Simulation summary

When an O atom (bonded to 4 In at 2.11 to 2.27 Å) in indium zinc oxide (amorphous, 2 In per 1 Zn) (defect-free, quenched sample 6) is calculated with LAK on r2SCAN geometries (remark: such values missed their lab check; a learned potential made the glass), the ¹⁷O NMR quadrupolar coupling parameter C_Q is 0.75 MHz.

We ran PBEsol on HSE06 geometries on the nitrogen–oxygen complex (NP–OP) in InP (charge 0, spin 1/2, about Cs symmetry, nucleus: P with 4 In at 2.56 Å, 6.55 Å from the atom with the most spin, mean of 2 alike) and found that its Voronoi atomic spin population ρ is 0.013 electrons.

When a C atom (bonded to 3 H and Pt; one of 2 alike) of intact adsorbed Pt(MeCp)Me3 on pristine monoclinic HfO2(-111) (coverage 0.76 per nm²) is calculated with r2SCAN on r2SCAN+rVV10 geometries, the ground-state q_Bader(C) is -0.05 e, the Bader atomic charge q(C) in the core-hole final state, hole charge counted is -1.01 e, the ΔN_Bader of the adsorbate (core-hole state minus ground state, overestimates charge transfer) is 0.09 and the full span of initial-state C 1s XPS shifts within the set of like atoms (highest − lowest) is 0.24 eV.

We ran r2SCAN+rVV10 on In_5/CH3–Si(111) (one CH3 on each top-layer Si atom) (lowest form found, unreacted with the surface) (remark: this method missed its lab check) and found that its island binding energy per atom with respect to well-separated adatoms (> 0 if bound) is 1.26 eV, its reaction energy for cluster(N) → cluster(N−1) + isolated adatom, all adsorbed is 1.68 eV, its binding energy per atom relative to free atoms (positive = bound) is 1.53 eV and its ΔE of fission into supported clusters of size 3 and 2 is 2.25 eV.

When interstitial C near the interface of HfO2/SiO2 on Si(001) (model 2) (0.1 Å into the amorphous SiO2 from interface 3, the second interface of SiO2 with HfO2, bonded to 2 O + 1 Si at charge +2, bonded to 1 Hf + 1 O + 1 Si at charge -1) is calculated with hybrid DFT (HSE06) (remark: one site in one model; this method missed its lab check), the A_iso(C-13) at the site of maximum spin density, q = -1 is 51.7 MHz.

We ran DFT (r2SCAN) on an O atom (bonded to 2 Ga and 1 Zn; 1.90 Å from the defect) at interstitial H (charge -1; as a hydroxyl; nearest metals Ga at 2.3 Å, Ga at 2.3 Å, Zn at 3.0 Å, Ga at 3.0 Å and Ga at 3.1 Å) in amorphous Ga-Zn oxide (Ga:Zn = 5:1) (remark: not checked against measurements; a learned potential made the glass; the structure isn't a minimum in HSE06; metals trap two of the electrons; without the cell's charged background, about 0.2 eV higher per unit of positive charge; with the core hole its sign may differ) and found that its O 1s XPS binding energy shift (initial-state approximation) referenced to the mean of all O sites in the defect-free film is -0.72 eV and its ΔE_B(O 1s, initial state) with respect to the same site in the defect-free cell is -0.30 eV.

When the gas-phase protolysis Pt(CH3)2(NH2)Cp + NH3 → Pt(CH3)(NH2)2Cp + CH4 is calculated with transition-state theory with Eckart tunneling on r2SCAN-D4//ωB97X-D3(BJ) (remark: the same calculation in ωB97M-V missed its lab check on rates), the log10 rate constant (cm3 molecule-1 s-1, 100 °C, high-P limit) is -34.2, the log10 rate constant (cm3 molecule-1 s-1, 200 °C, high-P limit) is -30.0, the log10 rate constant (cm3 molecule-1 s-1, 300 °C, high-P limit) is -27.2 and the log10 rate constant (cm3 molecule-1 s-1, 400 °C, high-P limit) is -25.2.

We ran PBE0-D3(BJ)//ωB97X-D3(BJ) on the gas-phase ligand-exchange reaction WH2Br3 + AlH3 → WH3Br2 + AlH2Br (remark: not checked against measurements; strong spin-orbit coupling is left out) and found that its 298 K reaction enthalpy is -43.1 kJ mol⁻¹.